Simulation summary

Q: What does r²SCAN molecular dynamics give for the recoil ejection of SiF3 from the surface of Si(110), with one H on each top Si atom, then modified (added HF: 2.4 per nm²) (kick along the outward normal to the group SiF3 as a whole, which has 1 Si-Si bond to the surface and whose Si lies 0.95 Å below the highest atom, 1.25 nm² cell at 0 K, one trajectory after a recoil of 5.433 eV)?
A: The force pulling the SiF3 back (at 14.8 fs) is 2.03 eV/Å, the force pulling the SiF3 back (at 31.3 fs) is 2.29 eV/Å, the force pulling the SiF3 back (at 50.8 fs) is 1.95 eV/Å, the force pulling the SiF3 back (at 73.3 fs) is 1.81 eV/Å and the force pulling the SiF3 back (at 101.8 fs) is 0.89 eV/Å.